Calculated properties

crystal; symmetry; method; zz component of the S electric-field-gradient tensor in its principal axis system [×10²¹ V/m²]; EFG asymmetry parameter η at the S site; abs(CQ) for S [MHz]; highest zero-field quadrupole resonance frequency of the S nuclei [MHz]
C₁₈H₁₀S₂; P2₁/c; r2SCAN+rVV10; 18.6; 0.99; 31.2; 18.0